DFT results

- AgGa₅Al₂ (P1, triclinic): r²SCAN plasma energy ħω_p 7.48 eV, root-mean-square Fermi velocity 10.7 ×10⁵ m/s, product of resistivity and mean free path 10.2 ×10⁻¹⁶ Ω m², min. plasma freq. 6.69 eV, ω_p,max 8.24 eV, ρ_0λ along the best axis 8.50 ×10⁻¹⁶ Ω m²
- CaIr₃Ga₂ (P6/mmm, hexagonal): r²SCAN plasma energy ħω_p 5.56 eV, root-mean-square Fermi velocity 6.00 ×10⁵ m/s, product of resistivity and mean free path 10.9 ×10⁻¹⁶ Ω m², min. plasma freq. 3.77 eV, ω_p,max 8.02 eV, ρ_0λ along the best axis 6.44 ×10⁻¹⁶ Ω m²
- Y₈Bi₃Te₄Se (R-3m, rhombohedral): r2SCAN+rVV10 plasma energy ħω_p 3.18 eV, root-mean-square Fermi velocity 5.28 ×10⁵ m/s, product of resistivity and mean free path 27.3 ×10⁻¹⁶ Ω m², min. plasma freq. 3.10 eV, ω_p,max 3.33 eV, ρ_0λ along the best axis 24.6 ×10⁻¹⁶ Ω m²
- Sc5TiGa6 (C2/m): r²SCAN plasma energy ħω_p 3.20 eV, root-mean-square Fermi velocity 3.87 ×10⁵ m/s, product of resistivity and mean free path 22.2 ×10⁻¹⁶ Ω m², min. plasma freq. 2.54 eV, ω_p,max 3.57 eV, ρ_0λ along the best axis 17.8 ×10⁻¹⁶ Ω m²